Simulation summary

MACE-MPA-0 (machine-learned potential) run on Li₃Te₃Tl (Pm3̄m), +0.5% biaxial strain in the (111) plane finished: energy relative to the unstrained structure = 0.169 meV per atom, ⟨σ∥⟩ (tension positive) = 0.170 GPa
PBE run on WZ AlAs, +3% biaxial strain in the (0001) plane, other dimensions held finished: energy relative to the unstrained structure = 20.39 meV per atom, ⟨σ∥⟩ (tension positive) = 4.401 GPa
Stillinger-Weber (force field) run on ordered CdS₀.₅Se₀.₅ (P3m1), -4.5% biaxial strain in the (0001) plane, other dimensions held finished: energy relative to the unstrained structure = 50.00 meV per atom, ⟨σ∥⟩ (tension positive) = -7.245 GPa
PET-MAD-S 1.6 (machine-learned potential) run on TaVSi4 (P2), +1% biaxial strain in the (001) plane finished: energy relative to the unstrained structure = 3.624 meV per atom, ⟨σ∥⟩ (tension positive) = 4.186 GPa